Simulation summary

Within DFT (PBEsol), a (100)-oriented film of indium(III) antimonide (approx. thickness 12 Å, N instead of the outermost Sb) is found to have a density of states within about 0.2 eV of the Fermi level of 0.417 states/eV per atom.
Within DFT-LDA, neutral Zn on the Al site (Zn_{Al}) in Al1 Ga1 O4 Zn1 in Imma (28 atoms/cell) (remark: doubtful: the moment doesn't fit the electron count, so bands are partly filled on this k-mesh) is found to have a calculated widest gap near the Fermi level of 2.520 eV and a calculated gap between filled and empty levels of 0.000 eV.
A (100)-oriented film of nickel monosilicide (≈8-Å-thick layer) was studied in DFT (PBE), where its work function equals 4.84 eV.
The (11-20) surface of In2GaAlP4 in P3m1 (6.1 Å film) was studied in DFT (PBE), where its mean distance to the nearest neighbour equals 2.425 Å, its distance between the film's outermost nuclei equals 4.695 Å and its shortest distance between two atoms equals 2.317 Å.